Simulation summary

According to HSE06+D3, CdS (P3m1) has a calculated band gap of 2.03 eV. Experiment gives CdS (P63mc) a band gap of 2.53 eV (298 K).